Computed values

Compound & Space group & Case & Theory & Remark & Surface energy [J m⁻²] & experimental value \\
\hline
orthorhombic CoNiGeSi(110) slab & Pmm2, orthorhombic & 6.7 Å thin film & SevenNet-0 (machine-learned potential) & doubtful: the cell's symmetry or starting geometry may have kept it from a lower structure & 0.85 & - \\
tetragonal Al2AsSb(100) slab & P-4m2, tetragonal & 10.6 Å thin film & DFT (PBE) & - & 0.59 & - \\
W2MoSi6 & C222 & (001) surface, 6.6 Å film & DFT-LDA & doubtful: it includes the strain energy of another functional's geometry & 2.40 & - \\
L12 Ag3Au & Pm-3m & (111) surface, 7.0 Å film & EAM (force field) & - & 0.94 & - \\
orthorhombic Ta2AsP(010) slab & Imm2, orthorhombic & 6.7 Å thin film & DFT-LDA & - & 2.89 & - \\
rutile germanium dioxide(100) slab & P42/mnm, tetragonal & 11.0 Å thin film & RPBE & doubtful: it includes the strain energy of another functional's geometry & 0.43 & - \\
monoclinic Ti5C2N3(100) slab & C2/m, monoclinic & 6.7 Å thin film & optB88-vdW & doubtful: it includes the strain energy of another functional's geometry & 2.20 & - \\
rhombohedral Al2PAs(11-20) slab & R3m, rhombohedral & 5.9 Å thin film & PW91 & doubtful: it includes the strain energy of another functional's geometry & 0.85 & - \\
white tin (tin) & - & (110) facet, 4.1 Å thin film & DFT-LDA & doubtful: it includes the strain energy of another functional's geometry & 0.64 & Sn (I41/amd): mean surface energy 0.68 J/m² (at the melting point) \\
orthorhombic ScVAlAs(100) slab & Pmn21, orthorhombic & 3.7 Å thin film & DFT (PBEsol) & - & 1.41 & - \\
hexagonal WCr2P3(11-20) slab & P-6m2, hexagonal & 7.8 Å thin film & MACE-MPA-0 (machine-learned potential) & - & 2.13 & - \\
tetragonal HfZr2N3(110) slab & I4/mmm, tetragonal & 6.8 Å thin film & DFT (PBEsol) & - & 1.63 & - \\
rhombohedral In4AlP3As2(11-20) slab & R3m, rhombohedral & 6.3 Å thin film & PET-OMAD-S+D3(BJ) (machine-learned potential) & - & 0.95 & - \\
B2 cobalt aluminide(110) slab & Pm-3m, cubic & 8.0 Å thin film & DFT (PBE) & - & 2.30 & - \\
rhombohedral ScZnAlO4(11-20) slab & R3m, rhombohedral & 4.8 Å thin film & DFT-LDA & - & 1.60 & - \\
L10 AuCu(110) slab & P4/mmm, tetragonal & 12.0 Å thin film & DFT-LDA & doubtful: it includes the strain energy of another functional's geometry & 1.66 & - \\
Pb2CGe & R3m & (11-20) surface, 4.1 Å film & DFT (PBEsol) & doubtful: it includes the strain energy of another functional's geometry & 0.46 & - \\
TiGeO4 & P-421m & (001) surface, 5.9 Å film & r2SCAN meta-GGA & doubtful: it includes the strain energy of another functional's geometry & 1.19 & - \\
monoclinic lithium zirconate(010) slab & - & 4.5 Å thin film & DFT (PBE) & - & 2.55 & - \\
Ge2SiC & P3m1 & (11-20) surface, 5.4 Å film & DFT (PBEsol) & doubtful: it includes the strain energy of another functional's geometry & 0.98 & - \\
hexagonal HfMoN2(11-20) slab & P-6m2, hexagonal & 6.0 Å thin film & DFT (PBE) & doubtful: it includes the strain energy of another functional's geometry & 1.60 & - \\
trigonal Sc2InN3(10-10) slab & P-3m1, trigonal & 8.4 Å thin film & DFT (PBEsol) & - & 2.92 & - \\
trigonal Mg2ZnO3(11-20) slab & P-3m1, trigonal & 4.5 Å thin film & PBE+D3 & doubtful: it includes the strain energy of another functional's geometry & 2.42 & - \\
Th & Fm-3m & (110) surface, 8.8 Å film & PET-OMat-S (machine-learned potential) & - & 1.13 & - \\
orthorhombic sodium sulfide(001) slab & Pnma, orthorhombic & 4.2 Å thin film & PBE+D4 & doubtful: it includes the strain energy of another functional's geometry & 0.36 & - \\
TiO2(B) & C2/m & (100) surface, 11.5 Å film & MACE-MPA-0 (machine-learned potential) & - & 0.66 & TiO2 (rutile, P42/mnm): mean surface energy 2.2 J/m² (calorimetry) \\
Ga4P2AsSb & R3m & (11-20) surface, 10.2 Å film & PET-OMat-S (machine-learned potential) & - & 0.49 & - \\
orthorhombic MgZn4SeTe4(100) slab & Imm2, orthorhombic & 6.5 Å thin film & PET-OMat-S (machine-learned potential) & - & 0.27 & - \\
CaF2 & Pmc21 & (010) surface, 16.7 Å film & DFT (PBEsol) & - & 0.75 & CaF2 (phase not stated): surface energy 0.45 J/m² (78 K) \\
orthorhombic WTiO4(010) slab & Cmmm, orthorhombic & 6.9 Å thin film & DFT-LDA & doubtful: it includes the strain energy of another functional's geometry & 1.07 & - \\
tetragonal PdAg3(100) slab & I4/mmm, tetragonal & 10.3 Å thin film & DFT-LDA & doubtful: it includes the strain energy of another functional's geometry & 1.45 & - \\
trigonal MgZn2Se3(11-20) slab & P3m1, trigonal & 6.1 Å thin film & DFT (PBEsol) & - & 0.46 & - \\